Calculated properties

tetragonal ordered Sc0.5In0.5N [P4/mmm], +3% strain along [001], no Poisson relaxation by SevenNet-0 (machine-learned potential) => strain energy 9.426 meV/atom, axial stress under uniaxial loading (tensile positive) 7.846 GPa